1. non-crystalline InGaZnO4 formed by cooling at 3 kelvin per picosecond, O atom (bonded to 1 In, 1 Ga and 1 Zn at 1.83 to 2.02 Å), defect-free, quenched sample 5: r²SCAN with semicore states (remark: such values missed their lab check; a learned potential made the glass) ¹⁷O C_Q 5.22 MHz
2. amorphous mixed oxide of indium, gallium and zinc in the atomic proportions 3:1:1, O atom (bonded to 4 In and 1 Zn; 2.93 Å from the defect) at an O vacancy holding one H (charge +1; as H on metal; the missing O was bonded to 2 In and 2 Zn; nearest metals Zn at 1.8 Å, In at 2.2 Å, Zn at 2.6 Å, In at 3.1 Å and Ga at 3.1 Å): LAK on r²SCAN geometries (remark: such values missed their lab check; a learned potential made the glass) ¹⁷O C_Q 2.41 MHz
3. amorphous mixed oxide of indium, gallium and zinc in the atomic proportions 5:1:6, O atom (bonded to 1 In and 2 Zn; 3.16 Å from the defect) at an O vacancy holding one H (charge -1; as H on metal; the missing O was bonded to 1 In, 1 Ga and 1 Zn; nearest metals Ga at 1.6 Å, In at 2.2 Å, Zn at 2.9 Å, In at 3.3 Å and In at 3.5 Å): LAK on r²SCAN geometries (remark: such values missed their lab check; a learned potential made the glass; it may ionize in a larger cell; metals trap two of the electrons, and in HSE06 such forms are almost never as stable as charge +1) ¹⁷O C_Q 4.36 MHz
4. amorphous mixed oxide of indium, gallium and zinc in the atomic proportions 4:2:3, O atom (bonded to 1 In, 1 Ga and 1 Zn at 1.83 to 2.11 Å), defect-free, quenched sample 6: r²SCAN (remark: such values missed their lab check; a learned potential made the glass; the sign means little, as η is near 1) ¹⁷O C_Q 4.55 MHz, η (EFG) 0.93
5. amorphous In-Zn-O with In:Zn = 5:1, O atom (of a hydroxyl; neighbours In at 2.13 Å (which has 6 O), In at 2.42 Å (5 O), In at 2.50 Å (6 O), In at 2.62 Å (5 O); H at 1.014 Å; 1.01 Å from the defect) at interstitial H (charge -1; as a hydroxyl; nearest metals In at 2.5 Å, In at 2.6 Å, In at 2.6 Å, In at 2.7 Å and In at 3.0 Å): r²SCAN (remark: such values missed their lab check; a learned potential made the glass; it may ionize in a larger cell; metals trap two of the electrons, and in HSE06 such forms are almost never as stable as charge +1; includes a lasting rearrangement of the glass) ¹⁷O C_Q -3.96 MHz, η (EFG) 0.15
6. amorphous Ga-Zn oxide (Ga:Zn = 2:1), O atom (bonded to 3 Ga; 3.66 Å from the defect) at an O vacancy holding two H (charge +2; as one H on metal and a hydroxyl; the missing O was bonded to 3 Ga; nearest metals Ga at 1.6 Å, Ga at 2.0 Å, Ga at 2.3 Å, Zn at 3.1 Å and Ga at 3.2 Å): LAK on r²SCAN geometries (remark: such values missed their lab check; a learned potential made the glass) ¹⁷O C_Q 5.14 MHz
7. amorphous mixed oxide of indium, gallium and zinc in the atomic proportions 1:1:2, O atom (bonded to 3 In and 1 Zn at 2.07 to 2.24 Å), defect-free, quenched sample 5: LAK on r²SCAN geometries (remark: such values missed their lab check; a learned potential made the glass) ¹⁷O C_Q -2.47 MHz
8. amorphous mixed oxide of indium, gallium and zinc in the atomic proportions 2:3:1, O atom (bonded to 1 In and 2 Ga; 3.45 Å from the defect) at an O vacancy (charge +2; the missing O was bonded to 1 In, 1 Ga and 1 Zn; nearest metals In at 2.8 Å, Zn at 2.9 Å, Ga at 3.1 Å, In at 3.3 Å and Ga at 3.5 Å): LAK on r²SCAN geometries (remark: such values missed their lab check; a learned potential made the glass; includes a lasting rearrangement of the glass) ¹⁷O C_Q 5.38 MHz